First-principles data

| Formula | Space group | System | Method | Result | experiment |
|---|---|---|---|---|---|
| Zr2PNO5F6 | I41md, no. 109 | - | r2SCAN | energy of formation -2.9 eV/atom | - |
| Ag2HfSiO5 | Fmmm, no. 69 | - | r2SCAN | net moment 0.0 μB/atom | - |
| CoInSn2 | C2/m, no. 12 | - | r2SCAN | energy of formation 0.0 eV/atom | - |
| LiAg3Se2 | P-3m1, no. 164 | start: HSE06 | G0W0 from HSE06 with spin-orbit coupling | margin of the class by G0W0 0.15 eV; inversion energy by G0W0 (negative if inverted) -0.41 eV; lasting inversion energy by G0W0 -0.15 eV | - |
| BiPtO4 | P2, no. 3 | - | r2SCAN+rVV10 | density 10.03 g/cm³; energy above competing phases 69 meV/atom; cohesive energy 4.28 eV/atom; states at Fermi level 0.23 per eV per atom | - |
| FeO | P2, no. 3 | - | r2SCAN+U | density 5.79 g/cm³; energy above competing phases 19 meV/atom | FeO (Fm-3m): density 5.8 g/cm³ (293 K) |
| TcO3 | Pm-3m, no. 221 | - | PBEsol+DMFT at 600 K, paramagnetic | mass enhancement by DMFT 1.11; electronic heat capacity coefficient γ by DMFT, per formula unit 2.8 mJ/(mol K²); largest instantaneous local moment along one axis by DMFT 1.68 μB; paramagnet's largest lasting local moment along one axis by DMFT 0.09 μB; paramagnet's gap by DMFT 0.0 eV | - |
| Co6Ir | I4/mmm, no. 139 | - | r2SCAN | density 10.92 g/cm³; energy above competing phases 147 meV/atom; cohesive energy 4.92 eV/atom; states at Fermi level 0.78 per eV per atom | - |